1. MgRhCu₂ [I-4m2, #119]: PET-OMAD-S (machine-learned potential) lowest zone-center optical phonon frequency (negative if imaginary) 149.5 cm⁻¹
2. BeZn₂CdSe₄ [P-42m, #111]: PET-OMAD-S+D3(BJ) (machine-learned potential) volume per atom 21.5 Å^3/atom
3. beta-zirconium monosilicide: MS2 computed band gap 0.00 eV; vs observed: ZrSi (phase not stated): band gap 0 eV (metallic, no gap)
4. BaSiO3 [R-3m], -1.2% biaxial strain in the (11-20) plane: r2SCAN volume per atom 11.6 Å^3/atom
5. ScRhCu2 [P4/mmm]: TM E_f -0.41 eV/atom
6. V₂CO [R3m, #160]: PET-OMAD-S (machine-learned potential) Voigt–Reuss–Hill shear modulus 120.8 GPa, Young's modulus E in the Hill approximation 313.1 GPa, elastic stiffness coefficient c11 402.1 GPa, elastic stiffness coefficient c12 134.3 GPa, elastic stiffness coefficient c13 194.2 GPa, elastic stiffness coefficient c33 483.7 GPa
7. TiSnPtS₆ [P3m1, #156], +5.4% [1-100]/[11-20] shear strain: r2SCAN+D3(BJ) strain energy 11.19 meV/atom, shear stress component 3.234 GPa
8. Zr₂Ta₃Ir [R-3m, #166]: r2SCAN volume per atom 19.4 Å^3/atom